When a thin (100)-oriented layer of SrIr2Si2 (about 8 Å thick (on the ordered crystal's own axes), with Co for the outermost Ir) is calculated with r2SCAN meta-GGA, the near-Fermi-level density of states (DOS, window half-width ≈ 0.2 eV) is 0.633 states/eV per atom.

We ran r2SCAN meta-GGA on the (11-20) surface plane of Ta3Ru4Al [R-3m] (4.4 Å film) and found that its near-Fermi-level density of states (DOS, window half-width ≈ 0.2 eV) is 0.630 states/eV per atom.

When Co4ZnGa3 [P4/mmm] is calculated with HSE06 hybrid DFT, the near-Fermi-level density of states (DOS, window half-width ≈ 0.2 eV) is 0.193 states/eV per atom.

When the (110) surface plane of Fe5Co2Pt2Ni [P4mm] (3.8 Å film) is calculated with r²SCAN+rVV10, the near-Fermi-level density of states (DOS, window half-width ≈ 0.2 eV) is 0.743 states/eV per atom, the degree of spin polarisation around EF is -54.54 % and the maximum local spin moment is 3.440 μ_B.

We ran HSE06 hybrid DFT on Ni5Ge [Cmmm] and found that its near-Fermi-level density of states (DOS, window half-width ≈ 0.2 eV) is 0.256 states/eV per atom, its degree of spin polarisation around EF is -0.17 % and its maximum local spin moment is 0.834 μ_B.

When Y2IrNi [Amm2] is calculated with HSE12, the near-Fermi-level density of states (DOS, window half-width ≈ 0.2 eV) is 0.449 states/eV per atom and the average electron speed at the Fermi level is 5.055 10⁵ m/s.

When a (110) film of Ir2CoGe4 (about 10 Å thick (on the ordered crystal's own axes)) is calculated with HSE06 hybrid DFT, the near-Fermi-level density of states (DOS, window half-width ≈ 0.2 eV) is 0.382 states/eV per atom.

When ScRhAs [P-62m] is calculated with HSE03, the near-Fermi-level density of states (DOS, window half-width ≈ 0.2 eV) is 0.559 states/eV per atom.

When the (11-20) surface plane of ordered Ta0.5Nb0.5C [R3m] (9.3 Å film) is calculated with r²SCAN+SOC, the near-Fermi-level density of states (DOS, window half-width ≈ 0.2 eV) is 0.301 states/eV per atom.

We ran optPBE-vdW on ErZn2 [Imma] and found that its near-Fermi-level density of states (DOS, window half-width ≈ 0.2 eV) is 2.478 states/eV per atom, its degree of spin polarisation around EF is -72.88 % and its maximum local spin moment is 2.485 μ_B.

We ran SOGGA on NbW2 [Cmmm] and found that its near-Fermi-level density of states (DOS, window half-width ≈ 0.2 eV) is 0.438 states/eV per atom.

We ran mBEEF on the (100) surface plane of YbCr2Si2 [I4/mmm] (5.6 Å film) (remark: doubtful; 4f moments left out) and found that its near-Fermi-level density of states (DOS, window half-width ≈ 0.2 eV) is 0.587 states/eV per atom, its degree of spin polarisation around EF is -12.95 % and its maximum local spin moment is 3.253 μ_B.

We ran DFT-LDA on a thin (0001)-oriented layer of Pd3Ni (about 9 Å thick, with Pt for the outermost Pd) (remark: doubtful) and found that its near-Fermi-level density of states (DOS, window half-width ≈ 0.2 eV) is 2.013 states/eV per atom.

We ran HSE06 hybrid DFT on the (101) surface of PtCu6 [I4/mmm] (8.0 Å film) and found that its near-Fermi-level density of states (DOS, window half-width ≈ 0.2 eV) is 0.281 states/eV per atom.

When the (101) surface plane of platinum silicide [I4/mcm] (8.0 Å film) is calculated with MS-PBEl, the near-Fermi-level density of states (DOS, window half-width ≈ 0.2 eV) is 0.467 states/eV per atom.

We ran BEEF-vdW on a thin (001)-oriented layer of Pd2Au4In3 (about 8 Å thick (on the ordered crystal's own axes)) and found that its near-Fermi-level density of states (DOS, window half-width ≈ 0.2 eV) is 0.347 states/eV per atom.